orthorhombic CrAlZr<sub>6</sub>O<sub>2</sub> (space group Amm2, no. 38) was studied in LDA (remark: doubtful: it includes the strain energy of another functional's geometry), where its ΔE<sub>mix</sub> vs. Cmcm Zr<sub>3</sub>AlO and Cmcm Zr<sub>3</sub>CrO equals 7.471 meV/atom.